First-principles data

Calculations on a Sn(Si)-F(i) pair in Si (charge 0, spin 1/2, about Cs symmetry, nucleus: Si with 3 Si at 2.33 Å and 1 Sn at 2.51 Å, 2.51 Å from the atom with the most spin) with DFT-HSE06 (remark: this charge is never the stable one; probably depends on the cell's size) yield a net spin on the atom (in its Voronoi cell) of 0.044 electrons, a net s spin on the atom (in its PAW sphere) of 0.005 electrons, a net p spin on the atom (in its PAW sphere) of 0.011 electrons and a net d spin on the atom (in its PAW sphere) of 0.002 electrons. Calculations on a Mg(Si)-O(N) pair in beta-Si3N4 (charge +1, spin 1, on the N site with 3 Si at a mean 1.74 Å, about C1 symmetry, nucleus: Si with 4 N at 1.72 to 1.74 Å, 4.11 Å from the atom with the most spin, mean of 2 alike) with PBEsol on HSE06 geometries yield a net spin on the atom (in its Voronoi cell) of 0.003 electrons. Calculations on a F(O)-N(O) pair in monoclinic HfO2 (charge +1, spin 1/2, on the O site with 3 Hf at a mean 2.08 Å and the O site with 3 Hf at a mean 2.08 Å, about C1 symmetry, nucleus: Hf with 5 O at 2.06 to 2.19 Å, 1 N at 2.10 Å and 1 F at 2.17 Å, 2.1 Å from the atom with the most spin) with r2SCAN on HSE06 geometries (remark: this charge is never the stable one) yield a net spin on the atom (in its Voronoi cell) of 0.009 electrons. Calculations on a N(O)-H(i) pair in sinoite (Si2N2O) (charge +1, spin 1/2, about Cs symmetry, nucleus: Si with 1 O at 1.62 Å and 3 N at 1.72 to 1.73 Å, 3.84 Å from the atom with the most spin, mean of 2 alike) with r2SCAN on HSE06 geometries yield a net spin on the atom (in its Voronoi cell) of 0.000 electrons. With DD-PBE0 on HSE06 geometries, we obtain for a Cu(Si) center in alpha-quartz SiO2 (#154) (charge -1, spin 1, about C2 symmetry, nucleus: Si with 4 O at 1.60 to 1.62 Å, 5.91 Å from the atom with the most spin, mean of 2 alike) a net spin on the atom (in its Voronoi cell) of 0.000 electrons. With DD-PBE0 on HSE06 geometries, we obtain for a vacancy of Si in ZrSiO4 (I41/amd) (charge -3, spin 1/2, about Cs symmetry, nucleus: Zr with 8 O at 2.06 to 2.27 Å, 2.06 Å from the atom with the most spin) (remark: this charge is never the stable one) a net spin on the atom (in its Voronoi cell) of -0.006 electrons. With DD-PBE0 on HSE06 geometries, we obtain for a V(Ga) center in GaAs (charge -1, spin 1, about C3v symmetry, nucleus: Ga with 4 As at 2.45 to 2.46 Å, 4.86 Å from the atom with the most spin, mean of 3 alike) (remark: probably depends on the cell's size) a net spin on the atom (in its Voronoi cell) of 0.000 electrons. With r2SCAN on HSE06 geometries, we obtain for a Cr(Si) center in 4H-SiC (4H polytype, charge 0, spin 1, on the quasi-cubic site of Si, about C3v symmetry, nucleus: Si with 4 C at 1.88 to 1.89 Å, 3.07 Å from the atom with the most spin, mean of 9 alike) a net spin on the atom (in its Voronoi cell) of 0.010 electrons. With DFT-HSE06, we obtain for a N(O)-V(La) pair in A-La2O3 (charge +1, spin 1/2, on the O site with 4 La at a mean 2.39 Å, about C1 symmetry, nucleus: La with 7 O at 2.35 to 2.68 Å and 1 N at 3.24 Å, 3.24 Å from the atom with the most spin) a net spin on the atom (in its Voronoi cell) of 0.004 electrons, a net d spin on the atom (in its PAW sphere) of 0.001 electrons and a net f spin on the atom (in its PAW sphere) of 0.001 electrons.